DFT results

| compound | symmetry | system | method | remark | result |
|---|---|---|---|---|---|
| Zn$_{2}$CdGe$_{3}$As$_{6}$ | C2, No. 5 | - | SevenNet-0 (machine-learned potential) | without LO-TO splitting | highest zone-center phonon 245 cm⁻¹ |
| ZrSnO$_{4}$ | I$\bar{4}$m2, No. 119 | +2.4% biaxial strain in (001), no Poisson relaxation | HSE06+BSE | - | binding energy of the lowest direct exciton 0.430 eV; energy of the lowest bright exciton 4.337 eV; refractive index at 589 nm with excitons 2.118 |
| karelianite (V$_{2}$O$_{3}$) | - | +2.4% axial strain in the [0001] direction | SevenNet-0 (machine-learned potential) | - | lowest optical phonon at the zone centre (negative if imaginary) 93.07 cm⁻¹ |
| Cs$_{3}$Rb$_{5}$S$_{4}$ | Pm, No. 6 | - | HSE06 | - | calculated smallest direct gap 2.927 eV |